Simulation summary

[PBEsol] ZrTiV2O8 in C222: lattice parameter a = 5.355 angstrom, unit cell dimension b = 9.748 angstrom, lattice constant c = 5.364 angstrom, crystallographic density D_x = 4.375 g/cm^3, mean nearest-neighbour distance = 1.918 angstrom, minimum distance from V to its nearest neighbors = 1.910 angstrom
[PBEsol] ordered W0.75Mo0.25 in P2/m: lattice parameter a = 2.724 angstrom, unit cell dimension b = 4.464 angstrom, lattice constant c = 5.222 angstrom, crystallographic density D_x = 17.19 g/cm^3, mean nearest-neighbour distance = 2.724 angstrom, conventional unit cell angle β = 99.96 °
[PBEsol] B2AlN3 in P3m1: lattice parameter a = 2.738 angstrom, lattice constant c = 13.62 angstrom, crystallographic density D_x = 3.404 g/cm^3, mean nearest-neighbour distance = 1.611 angstrom
[LDA] Ti2CN in R-3m: lattice parameter a = 2.982 angstrom, lattice constant c = 14.65 angstrom, crystallographic density D_x = 5.377 g/cm^3, mean nearest-neighbour distance = 2.109 angstrom
[PBEsol] MgCd5Se3Te3 in P3m1, [0001] axis strained uniaxially by +1%: lattice parameter a = 4.428 angstrom, lattice constant c = 21.97 angstrom, crystallographic density D_x = 5.367 g/cm^3, mean nearest-neighbour distance = 2.700 angstrom, minimum distance from Se to its nearest neighbors = 2.637 angstrom, first-shell Se bond distance (max.) = 2.683 angstrom
[PBE] CrMn3O8 in C2/m, -0.8% uniaxial strain along [001]: lattice parameter a = 8.936 angstrom, unit cell dimension b = 5.768 angstrom, lattice constant c = 4.396 angstrom, crystallographic density D_x = 5.053 g/cm^3, mean nearest-neighbour distance = 1.892 angstrom, minimum distance from Cr to its nearest neighbors = 1.901 angstrom
[r2SCAN] WGeSi in C2/m, -1.2% biaxial strain in the (010) plane: lattice parameter a = 12.51 angstrom, unit cell dimension b = 3.291 angstrom, lattice constant c = 8.529 angstrom, crystallographic density D_x = 11.25 g/cm^3, mean nearest-neighbour distance = 2.590 angstrom, minimum distance from Ge to its nearest neighbors = 2.592 angstrom
[PBE] In2GaP2As in Imm2, under biaxial strain of -0.75% in the (001) plane: lattice parameter a = 4.117 angstrom, unit cell dimension b = 4.134 angstrom, lattice constant c = 17.84 angstrom, crystallographic density D_x = 4.772 g/cm^3, mean nearest-neighbour distance = 2.510 angstrom, minimum distance from In to its nearest neighbors = 2.562 angstrom
[PBE] Ir5Pd3Pb2Ge2 in Pmm2, at 4.5 GPa: lattice parameter a = 4.438 angstrom, unit cell dimension b = 5.601 angstrom, lattice constant c = 7.817 angstrom, crystallographic density D_x = 15.72 g/cm^3, mean nearest-neighbour distance = 2.543 angstrom, average distance from the Ir site to its first coordination shell = 2.819 angstrom
[PBEsol] TaNb2P3 in Cm, [010] axis strained uniaxially by -4.5%: lattice parameter a = 11.94 angstrom, unit cell dimension b = 3.167 angstrom, lattice constant c = 10.11 angstrom, crystallographic density D_x = 8.325 g/cm^3, mean nearest-neighbour distance = 2.499 angstrom, minimum distance from Nb to its nearest neighbors = 2.494 angstrom
[rev-vdW-DF2] CuSn5O6 in P4mm, under biaxial strain of +2.4% in the (001) plane: lattice parameter a = 3.934 angstrom, lattice constant c = 13.61 angstrom, crystallographic density D_x = 5.940 g/cm^3, mean nearest-neighbour distance = 2.197 angstrom, minimum distance from O to its nearest neighbors = 1.990 angstrom, first-shell O bond distance (max.) = 2.288 angstrom
[PBEsol] ordered SrHf0.5Zr0.5O3 in P4/mmm, at 6 GPa: lattice parameter a = 5.756 angstrom, lattice constant c = 4.070 angstrom, crystallographic density D_x = 6.662 g/cm^3, mean nearest-neighbour distance = 2.199 angstrom, ⟨d⟩ from the Zr site to its 6 NNs = 2.041 angstrom
[PBEsol] ordered In0.5Ga0.5P0.5As0.5 in R3m, [0001] axis strained uniaxially by +0.75%: lattice parameter a = 4.062 angstrom, lattice constant c = 20.27 angstrom, crystallographic density D_x = 4.995 g/cm^3, mean nearest-neighbour distance = 2.476 angstrom, minimum distance from Ga to its nearest neighbors = 2.451 angstrom, first-shell Ga bond distance (max.) = 2.451 angstrom
[r2SCAN] Ag3In3Bi2 in Pm, under biaxial strain of +1% in the (001) plane: lattice parameter a = 5.718 angstrom, unit cell dimension b = 4.599 angstrom, lattice constant c = 7.786 angstrom, crystallographic density D_x = 9.047 g/cm^3, mean nearest-neighbour distance = 2.915 angstrom, minimum distance from Ag to its nearest neighbors = 2.855 angstrom
[PBEsol] Co3PtSi4 in R3: lattice parameter a = 6.363 angstrom, lattice constant c = 7.904 angstrom, crystallographic density D_x = 8.703 g/cm^3, mean nearest-neighbour distance = 2.350 angstrom, minimum distance from Co to its nearest neighbors = 2.338 angstrom, first-shell Co bond distance (max.) = 2.806 angstrom
[PBEsol] Ag5FBr4 in I4/mmm, at 1.5 GPa: lattice parameter a = 9.024 angstrom, lattice constant c = 5.398 angstrom, crystallographic density D_x = 6.634 g/cm^3, mean nearest-neighbour distance = 2.530 angstrom, minimum distance from Br to its nearest neighbors = 2.666 angstrom, first-shell Br bond distance (max.) = 2.809 angstrom
[PBEsol] FePtNi2 in Pmm2, [100] axis strained uniaxially by -0.75%: lattice parameter a = 3.654 angstrom, unit cell dimension b = 3.695 angstrom, lattice constant c = 10.62 angstrom, crystallographic density D_x = 12.79 g/cm^3, mean nearest-neighbour distance = 2.511 angstrom, minimum distance from Fe to its nearest neighbors = 2.444 angstrom
[PBE] SiTeO4 in Cmmm, at 20 GPa: lattice parameter a = 6.586 angstrom, unit cell dimension b = 6.513 angstrom, lattice constant c = 2.879 angstrom, crystallographic density D_x = 5.908 g/cm^3, mean nearest-neighbour distance = 1.830 angstrom, minimum distance from O to its nearest neighbors = 1.732 angstrom
[PBE] In2Ga2N3As in Cm: lattice parameter a = 13.59 angstrom, unit cell dimension b = 3.467 angstrom, lattice constant c = 6.337 angstrom, crystallographic density D_x = 6.075 g/cm^3, mean nearest-neighbour distance = 2.110 angstrom, conventional unit cell angle β = 117.2 °
[r2SCAN] Sn2GeC in P-4m2: lattice parameter a = 3.933 angstrom, lattice constant c = 5.660 angstrom, crystallographic density D_x = 6.107 g/cm^3, mean nearest-neighbour distance = 2.363 angstrom, minimum distance from C to its nearest neighbors = 2.296 angstrom, first-shell C bond distance (max.) = 2.296 angstrom
[PBE] ordered LiTa0.5Nb0.5O3 in R3, under biaxial strain of +1% in the (0001) plane: lattice parameter a = 5.241 angstrom, lattice constant c = 13.88 angstrom, crystallographic density D_x = 5.790 g/cm^3, mean nearest-neighbour distance = 1.949 angstrom, minimum distance from Ta to its nearest neighbors = 1.915 angstrom, first-shell Ta bond distance (max.) = 2.117 angstrom
[PBEsol] TiWSi4 in Amm2, [100] axis strained uniaxially by -1%: lattice parameter a = 3.834 angstrom, unit cell dimension b = 3.362 angstrom, lattice constant c = 12.80 angstrom, crystallographic density D_x = 6.924 g/cm^3, mean nearest-neighbour distance = 2.545 angstrom, minimum distance from Ti to its nearest neighbors = 2.601 angstrom
[PBEsol] ordered In0.5Al0.5P0.25As0.75 in Cm, [010] axis strained uniaxially by -0.8%: lattice parameter a = 13.69 angstrom, unit cell dimension b = 4.078 angstrom, lattice constant c = 7.154 angstrom, crystallographic density D_x = 4.553 g/cm^3, mean nearest-neighbour distance = 2.465 angstrom, minimum distance from P to its nearest neighbors = 2.409 angstrom
[PBEsol] ordered CdS0.5Se0.25Te0.25 in Cm, [010] axis strained uniaxially by -1.5%: lattice parameter a = 15.89 angstrom, unit cell dimension b = 4.230 angstrom, lattice constant c = 7.459 angstrom, crystallographic density D_x = 5.397 g/cm^3, mean nearest-neighbour distance = 2.580 angstrom, minimum distance from Cd to its nearest neighbors = 2.535 angstrom
[r2SCAN] YScO3 in R-3c, at 6 GPa: lattice parameter a = 5.602 angstrom, lattice constant c = 13.36 angstrom, crystallographic density D_x = 4.992 g/cm^3, mean nearest-neighbour distance = 2.083 angstrom, minimum distance from O to its nearest neighbors = 2.062 angstrom, first-shell O bond distance (max.) = 2.171 angstrom; vs observed: YScO3 (perovskite, Pnma) at ambient pressure: density 4.931 g/cm³ (from unit-cell volume)
[PBE] VNiGe2Si2 in F222: lattice parameter a = 4.571 angstrom, unit cell dimension b = 7.991 angstrom, lattice constant c = 9.150 angstrom, crystallographic density D_x = 6.181 g/cm^3, mean nearest-neighbour distance = 2.639 angstrom
[PBEsol] Sr2GaAl2Ge in Pmm2, under biaxial strain of -0.75% in the (100) plane: lattice parameter a = 4.362 angstrom, unit cell dimension b = 4.667 angstrom, lattice constant c = 7.452 angstrom, crystallographic density D_x = 4.066 g/cm^3, mean nearest-neighbour distance = 2.792 angstrom, minimum distance from Al to its nearest neighbors = 2.486 angstrom
[PBE] Sn4Se5S3 in Cm, -1% uniaxial strain along [100]: lattice parameter a = 13.15 angstrom, unit cell dimension b = 7.627 angstrom, lattice constant c = 7.789 angstrom, crystallographic density D_x = 5.021 g/cm^3, mean nearest-neighbour distance = 2.662 angstrom, minimum distance from Sn to its nearest neighbors = 2.606 angstrom
[rev-vdW-DF2] ordered WS1.5Te0.5 in P3m1, [1-100] axis strained uniaxially by -1%: lattice parameter a = 3.233 angstrom, lattice constant c = 12.84 angstrom, crystallographic density D_x = 8.401 g/cm^3, mean nearest-neighbour distance = 2.469 angstrom, minimum distance from Te to its nearest neighbors = 2.711 angstrom, first-shell Te bond distance (max.) = 2.718 angstrom
[rev-vdW-DF2] ordered W0.25Mo0.75Se0.5Te1.5 in Pm: lattice parameter a = 6.015 angstrom, unit cell dimension b = 3.477 angstrom, lattice constant c = 13.89 angstrom, crystallographic density D_x = 7.974 g/cm^3, mean nearest-neighbour distance = 2.639 angstrom, conventional unit cell angle β = 90.02 °
[PBEsol] W3Mo3Co7 in R3m: lattice parameter a = 4.688 angstrom, lattice constant c = 25.29 angstrom, crystallographic density D_x = 12.96 g/cm^3, mean nearest-neighbour distance = 2.461 angstrom, minimum distance from Mo to its nearest neighbors = 2.612 angstrom, first-shell Mo bond distance (max.) = 2.999 angstrom
[PBEsol] HfNiGe in F-43m: lattice parameter a = 5.783 angstrom, crystallographic density D_x = 10.64 g/cm^3, mean nearest-neighbour distance = 2.504 angstrom, minimum distance from Hf to its nearest neighbors = 2.504 angstrom, first-shell Hf bond distance (max.) = 2.504 angstrom